First-principles data

* AgLaPt2Al2 (space group P-3m1): SevenNet-l3i5 (machine-learned potential) formation energy -0.91 eV/atom